Q: What does DD-r2SCAN give for a vacancy of O in HfZrO4 in Pc (on the O site with 2 Hf + 2 Zr neighbours at a mean 2.19 Å, net spin 1 μB at charge -1 and 0 μB at charge -2)?
A: The (−/2−) defect level above the top of the valence band is 5.73 eV and the (−/2−) defect level below the bottom of the conduction band is 0.60 eV.

Task: estimate the GGA-PBEsol result for rutile-structured TiO<sub>2</sub> with 2 aluminum substituted for titanium and 1 missing oxygen atom per 16 formula units (lowest-energy configuration found, (101) film under -1% biaxial strain, space group P1, ideal rutile axes) (remark: the same calculation in r2SCAN+rVV10 missed its lab check; the rutile cell can't hold a distortion that may lower it; for one orientation of the dopants; the cell is polar, so this may be a frozen ferroelectric's response; r2SCAN+rVV10 missed a lab check of how strain shifts anatase's soft mode; undoped rutile TiO2 comes out much too soft).
Answer: frequency of the soft mode polarized along a 19 cm^-1, soft-mode frequency ω<sub>s</sub> in the b direction 19 cm^-1, soft-mode frequency along the c axis 19 cm^-1, a-axis soft-mode contribution normalized to the a-axis ionic dielectric constant 0.42, Δε<sub>soft</sub>/ε<sub>ion</sub> along b 0.27 and soft-mode share of the c-axis lattice permittivity 0.98

Q: What does HSE06 ΔSCF on r2SCAN+rVV10 geometries give for a surface Al atom (bonded to 5 O, and to F of the adsorbate; 2.0 Å below the adsorbate-free surface's top heavy atom) beside intact adsorbed TaF5 on amorphous Al<sub>2</sub>O<sub>3</sub> with 7.2 OH groups/nm² (0.90 nm⁻² coverage) (remark: its lab check passed, but had no case like this; one small patch, and a learned potential made the glass; the surface is metastable, as it has a lower form; its calibration, in a metal, may not carry over; a bond of the surface opens)?
A: The binding energy E<sub>b</sub> of the aluminum 2p3/2 level with respect to the vacuum level of the surface without adsorbates (calibrated to one measured line) is 79.68 eV.

Q: What does ωB97M-V//ωB97X-D3(BJ) give for gaseous VF (name: vanadium monofluoride)?
A: The V 4s character of the orbital vacated on vertical ionization is 73 %, the V 3d character of the orbital vacated on vertical ionization is 22 %, the ionized-orbital character not attributable to occupied free-atom shells (vertical ionization) is 5 % and the RMS radius of the vertically ionized orbital is 1.7 angstrom.

Task: estimate the transition-state theory on rev-vdW-DF2//r2SCAN+rVV10 result for the etch step (*N)2SiF2 + MeOH(g) → (*N)SiF2(OCH3) + *NH (MeOH breaking the Si-N back bond; once the site has reacted with 1 HF; the site also has a dative bond to *NH2) on NH<sub>2</sub>/NH-terminated β-Si<sub>3</sub>N<sub>4</sub>(0001) (6.0 NH<sub>2</sub>/nm², 6.0 NH/nm²) (simulation box with 1.50 nm² in-plane area) (remark: r2SCAN+rVV10 missed its lab check on barriers).
Answer: log10 of the reaction rate per free site in s⁻¹ from the gas phase at 1 Torr and 25 °C -22.3, log10 of the reaction rate per free site in s⁻¹ from the gas phase at 1 Torr and 250 °C -12.6, log10 of the reaction rate per free site in s⁻¹ from the gas phase at 1 Torr and 600 °C -7.3, log10 of the forward rate constant (s⁻¹) at 25 °C, starting from the adsorbed reactant -20.7, log10 of the forward rate constant (s⁻¹) at 250 °C, starting from the adsorbed reactant -7.3 and log10 of the forward rate constant (s⁻¹) at 600 °C, starting from the adsorbed reactant -0.2

Q: What does HSE06-D3(BJ)//r2SCAN+rVV10 give for the reaction AlCl3(g) + H* → AlCl2* + HCl(g) (exchange with a surface group; the molecule's Cl atom bonds to the surface group's H atom, and the rest of the molecule stays on the surface) at a surface Ga atom on hydrogen-covered GaN(0001) (θ(H) = 3/4, in-plane cell area 1.05 nm²) (remark: not checked against measurements)?
A: The activation barrier from an intermediate is 1.33 eV, the saddle-point energy relative to the separated reactants is -0.94 eV, the reverse activation energy from an intermediate is 1.05 eV and the overall reaction barrier, maximum energy rise from any state to a subsequent state, including product desorption is 1.99 eV.

Q: What does PBE0-D3(BJ)//ωB97X-D3(BJ) give for the gas-phase ion-pair dissociation e⁻ + MnS<sub>2</sub> → MnS⁺ + S⁻ + e⁻ (remark: not checked against measurements)?
A: The thermodynamic threshold (T = 0 K) is 8.92 eV.

Q: What does ωB97M-V/SMD//B3LYP-D4 give for the first transition state in the aqueous oxidation of the Si-Si bond of SiH2(SiH3)-SiH3 (a cluster model of silicon) by HO2⁻ (3 further explicit waters, etchant at 1 mol/L, multistep oxidation; at this point: Si-O forms)?
A: The Wiberg bond order (WBO) of the silicon–silicon bond to the leaving group is 0.99, the IAO-derived charge of the silicon center is 0.20 e and the IAO charge on the leaving Si is 0.44 e.